DFT results

AlCr2N3Ti2 (P6_3mc), -1.5% biaxial strain parallel to (0001) by MACE-MPA-0 (machine-learned potential) → strain energy per atom 4.849 meV/atom, mean in-plane stress (negative in compression) -5.124 GPa